Computed values

Crystal, System, Method, Remark, Result
α-cristobalite SiO2(101) with 4.9 single silanols per nm², "band of the O-H stretch of weakly hydrogen-bonded OH bonded to Si (one mode per cell) at the reacting site after the step O-SiMe3* + SiH2Cl2 → O-SiH2Cl* + SiMe3Cl (earlier: SiMe3(NMe2) binds at O-H and loses NMe2 as HNMe2), 1.6 nm² cell", rev-vdW-DF2, the product may have lower forms, mean length of the stretching bonds 0.976 Å
amorphous InGaZnO4 slab bearing 6.9 OH per square nanometer of surface, "band of the symmetric N-C stretch of CH2 bonded to C and N (mixed with the N-Si stretch of SiH2 bonded to N and O; rock of CH3 bonded to C; the lower in wavenumber of 2 such; one mode per cell) at the reacting site before the step O-H* + O-SiH2(NEt2)* → (O)2SiH2* + HNEt2 (earlier: SiH2(NEt2)2 binds at O-H and loses NEt2 as HNEt2), cell area 1.2 nm²", PBEsol, "one small patch, and a learned potential made the glass", mean length of the stretching bonds 1.470 Å
"Si(100)-(2×1), with one H on each dimer atom", "band of the symmetric C-H stretch of CH2 bonded to C and N (3 modes per cell) at the reacting site after the step Si-H* + Hf(NEt2)4 → Si-Hf(NEt2)3* + HNEt2, 1.2 nm² cell", PBEsol, the product may have lower forms, mean length of the stretching bonds 1.115 Å
"(2×2)-O/Ru(0001), 0.25 ML in hcp hollow sites", "band of the antisymmetric N-C stretch of CH3 bonded to N (mixed with the rock of CH3 bonded to N; the lower in wavenumber of 2 such; 2 modes per cell) at the reacting site after the step Ti(NMe2)4 → Ti(NMe2)3* + NMe2*, cell area 1.0 nm²", rev-vdW-DF2, the product may have lower forms, mean length of the stretching bonds 1.470 Å
bare Ir(111), "band of the antisymmetric C-H stretch of CH3 bonded to C (mixed with the symmetric C-H stretch of CH2 bonded to C and Ir; 2 modes per cell) at the reacting site before the step Et* + H* → C2H6 (earlier: C2H6 dissociates at a bond to H), 1.0 nm² cell", PBEsol, -, mean length of the stretching bonds 1.112 Å
(0001)-oriented β-Si3N4 with 6.0 NH2 and 6.0 NH surface species per nm², "band of the N-H stretch of hydrogen-bonded NH2 bonded to Si (the higher in wavenumber of 2 such; one mode per cell) at the reacting site before the step N-Hf(NH2)(NMe2)2* + NH3 → N-Hf(NH2)2(NMe2)* + HNMe2 (earlier: Hf(NMe2)4 binds at N-H and loses NMe2 as HNMe2, then NH3 replaces the grafted group's NMe2 with NH2, releasing HNMe2), cell area 1.5 nm²", PBEsol, -, mean length of the stretching bonds 1.024 Å
aminated m-HfO2(001) carrying 3.8 μ2-NH2 and 3.8 μ2-OH per nm², "band of the Mo-O stretch of O bonded to Mo (one mode per cell) at the reacting site after the step N-H* + MoO2Cl2 → N-MoO2Cl* + HCl, cell area 1.1 nm²", r2SCAN+rVV10, the product may have lower forms, mean length of the stretching bonds 1.678 Å; Cartesian force constant between the bond's two atoms (along the bond) 50.5 eV/Å²
clean Rh(111), "band of the antisymmetric Co-C stretch of CH bonded to two C and Co (2 modes per cell) at the reacting site after the step CoCp(CO)2 → Co(C5H5)(CO)* + CO*, cell area 1.0 nm²", rev-vdW-DF2, the product may have lower forms, mean length of the stretching bonds 2.080 Å